Simulation summary

At the rev-vdW-DF2 level, Cu substituting for Ni in Ni2SbPS6 (P31m) (25% Cu) shows an a-axis lattice constant of 5.947 Å, a unit-cell parameter c of 6.214 Å, a mean distance between the dopant and its 6 nearest neighbours of 2.439 Å and an atomic volume change ΔΩ/Ω0 of 0.155 %.
At the PBE+D3(BJ) level, a neutral oxygen interstitial (O_i) in hexagonal NbWS2Se2 (P-6m2, #187) (24-atom supercell) (remark: doubtful) shows an average DOS within approximately ±0.4 eV of the Fermi level of 0.468 states/eV per atom.
According to PBEsol, gallium replacing silicon (GaSi) (next to 4 Sn) in rhombohedral ordered Sn0.25Ge0.125Si0.625 (R3m, #160) (5% Ga doping) has an a-axis lattice constant of 4.043 Å, a unit-cell parameter c of 40.20 Å, a mean distance between the dopant and its 4 nearest neighbours of 2.556 Å and an atomic volume change ΔΩ/Ω0 of 0.081 %.
At the PBE+D3(BJ) level, a sheet of monoclinic Zr2SnPtS8 (C2/m, #12) (2 ML) shows an ionisation energy of 6.4 eV.
According to PET-OMAD-S (machine-learned potential), tin replacing aluminum (SnAl) (next to 2 Ir and 6 Rh) in monoclinic IrRh2Al3 (C2/m, #12) (site fraction 1/12) has a substitution energy E_sub of 2.1 eV.
According to PBE+D3(BJ), a sheet of trigonal BiTeI (P3m1, #156) (2 ML) (remark: doubtful) has an E_vac − E_CBM of 3.8 eV.
At the r²SCAN+rVV10 level, indium replacing lead (InPb) in β-PbO (Pbcm, #57) (site fraction 1/16) shows a M_tot per cell of 1 μ_B and a maximum local spin moment of 0.085 μ_B.
At the r²SCAN+rVV10 level, the (111) surface of In (Im-3m) (9.9 Å film) shows a vacuum work function of 4.0 eV. In the lab, In (tetragonal, I4/mmm) shows a work function of 4.12 eV.
According to LDA, the (001) face of tetragonal ScZn2 (I4_1/amd, #141) (5.9 Å thin film) has an average DOS within approximately ±0.2 eV of the Fermi level of 0.832 states/eV per atom.
According to PBE+D3, a neutral vacancy on the zinc sublattice (VZn) (site 4 of 4) in trigonal ordered ZnS0.75Se0.25 (P3m1, #156) (32-atom supercell) (remark: doubtful: the moment doesn't fit the electron count, so bands are partly filled on this k-mesh) has a M_tot per cell of 0.590 μ_B and a maximum local spin moment of 0.095 μ_B.
According to PBE, the (11-20) face of trigonal ordered Hg0.5Cd0.5Se (P3m1, #156) (4.4 Å thin film) has a mean nearest-neighbor separation of 2.600 Å, a film thickness t from the outermost nuclear positions of 2.630 Å and a shortest interatomic distance of 2.599 Å.
At the MACE-MPA-0 (machine-learned potential) level, the (001) face of monoclinic ordered Zr0.5Ti0.5O2 (C2/m, #12) (14.4 Å thin film) shows a specific surface energy of 1.2 J/m2.
At the LDA level, the (0001) face of β-Si3N4 (P6_3/m, #176) (7.3 Å thin film) shows a calculated electronic band gap of 1.9 eV. Experimentally, bulk Si3N4 (c (cubic), Fd-3m) has a band gap of 4.8 eV.
According to AM05, hexagonal ZrNbN2 (P-6m2, #187) (remark: doubtful: it includes the strain energy of another functional's geometry) has a formation energy from the elements of -1.7 eV atom⁻¹.
According to PET-OMat-S (machine-learned potential), Zr2Ti2VN5 (Immm) (remark: not the ground state) has a frequency of the lowest Γ-point optical mode (negative values denote imaginary frequencies) of 93.70 cm-1.
At the PBE0@PBE level, Rb4HCl3 (P4/mmm) shows a calculated electronic band gap of 5.0 eV.